| crystal | system | theory | remark | stable defect charge state q from VBM to CBM of Si [e] |
|---|---|---|---|---|
| O interstitial near the interfaces of Hf₀.₅Zr₀.₅O₂ on SiO₂ on Si(001) | 3.3 Å into the amorphous Hf0.5Zr0.5O2 from interface 3, the second interface of SiO2 with Hf0.5Zr0.5O2, bonded to 1 Hf + 2 Zr at charge -2 | HISS | one site in one model; shallow levels aren't counted; includes a wider rearrangement of the stack; the defect moves or rebonds away from this site | -2 |
| O vacancy near the interface of HfO2/SiO2 on Si(001) (model 2) | 1.0 Å into the amorphous SiO2 from interface 1, the upper (001) face of Si against SiO2 | HISS | one site in one model; shallow levels aren't counted | 0.00 |